Compound, Symmetry, Case, Theory, E_vac − E_VBM [eV]
potassium sodium aluminum phosphide (K2NaAlP2), "Ibam, orthorhombic", "(010) surface plane, terminated by K over P, from the bulk band edges", HSE06, 2.2